Computed values

DFT (PBEsol) predicts that ZrV3O8 (space group C2/m) (uniaxial strain ∥ [010]: -3%, transverse dimensions constant) has a mean distance to the nearest neighbour of 1.904 Å, a shortest distance from Zr to its first shell of neighbours of 2.050 Å and a longest distance from Zr to its first shell of neighbours of 2.050 Å.

DFT (PBEsol) predicts that PdPtTe2Se2 (space group P2/m) (using the PdNiTe2Se2 cell parameters) has a mean distance to the nearest neighbour of 2.550 Å and a mean distance from the Pt site to its 6 nearest neighbours of 2.547 Å.

DFT (PBEsol) gives ScGaAl2N4 (space group P-42m) ([001], [100] shear strain component = +2.25%) a mean distance to the nearest neighbour of 1.933 Å, a shortest distance from Sc to its first shell of neighbours of 2.046 Å and a longest distance from Sc to its first shell of neighbours of 2.058 Å.

r2SCAN meta-GGA gives HfZrNb2O8 (space group Amm2) (+2% (001) biaxial strain, out-of-plane dimension fixed) a mean distance to the nearest neighbour of 2.063 Å, a shortest distance from Hf to its first shell of neighbours of 2.063 Å and a longest distance from Hf to its first shell of neighbours of 2.429 Å.

DFT (PBEsol) gives cuprous aluminate (CuAlO2) (space group R-3m) (using the CuRhO2 cell parameters) a mean distance to the nearest neighbour of 1.917 Å and a mean distance from the Al site to its 6 nearest neighbours of 2.005 Å.

rev-vdW-DF2 gives WMo3Te8 (space group Imm2) (-1.5% (010) biaxial strain, out-of-plane dimension fixed) a mean distance to the nearest neighbour of 2.722 Å, a shortest distance from Te to its first shell of neighbours of 2.721 Å and a longest distance from Te to its first shell of neighbours of 2.727 Å.

DFT (PBEsol) predicts that CoTa2O6 (space group C2/m) (-2.4% biaxial strain in the (001) plane, other dimensions held) has a mean distance to the nearest neighbour of 1.870 Å, a shortest distance from Ta to its first shell of neighbours of 1.826 Å and a longest distance from Ta to its first shell of neighbours of 2.284 Å.

DFT (PBEsol) predicts that HfTiN2 (space group P4/mmm) (using the HfZrN2 cell parameters) has a mean distance to the nearest neighbour of 2.260 Å and a mean distance from the Ti site to its 6 nearest neighbours of 2.261 Å.

DFT (PBEsol) gives TlGaSb2 (space group P4/mmm) (on the lattice of TlGaBi2) a mean distance to the nearest neighbour of 3.164 Å and a mean distance from the Sb site to its 13 nearest neighbours of 3.398 Å.

rev-vdW-DF2 gives Ge2Ga2Te5 (space group P-3m1) (+2.4% (0001) biaxial strain, out-of-plane dimension fixed) a mean distance to the nearest neighbour of 2.873 Å, a shortest distance from Te to its first shell of neighbours of 2.779 Å and a longest distance from Te to its first shell of neighbours of 3.140 Å.

DFT (PBE) predicts that a sheet of WSeTe (+2.4% biaxial strain in its plane) has a mean distance to the nearest neighbour of 2.637 Å, a height between the outermost atoms of 3.437 Å, a shortest distance from Te to its first shell of neighbours of 2.742 Å and a longest distance from Te to its first shell of neighbours of 2.742 Å.

DFT (PBEsol) gives MnFeNi6 (space group P4/mmm) (using the MnFePd6 cell parameters) a mean distance to the nearest neighbour of 2.664 Å and a mean distance from the Ni site to its 12 nearest neighbours of 2.715 Å.

PBE+D3(BJ) gives PbHgSe2 (space group P-6m2) (using the PbCdSe2 cell parameters) a mean distance to the nearest neighbour of 2.721 Å and a mean distance from the Hg site to its 3 nearest neighbours of 2.583 Å.

PBE+D3(BJ) gives ZrMoS4 (space group P-6m2) (uniaxial strain ∥ [11-20]: +1.5%, transverse dimensions constant) a mean distance to the nearest neighbour of 2.487 Å, a shortest distance from Zr to its first shell of neighbours of 2.530 Å and a longest distance from Zr to its first shell of neighbours of 2.531 Å.

DFT (PBE) predicts that Ag3Au (space group Pm-3m) (on the lattice of Ag3In) has a mean distance to the nearest neighbour of 2.996 Å and a mean distance from the Au site to its 12 nearest neighbours of 2.996 Å.

DFT (PBE) predicts that a two-dimensional crystal of TiMo3S6Se2 (biaxially strained in plane by +2%) has a mean distance to the nearest neighbour of 2.447 Å, a height between the outermost atoms of 3.205 Å, a shortest distance from Mo to its first shell of neighbours of 2.420 Å and a longest distance from Mo to its first shell of neighbours of 2.565 Å.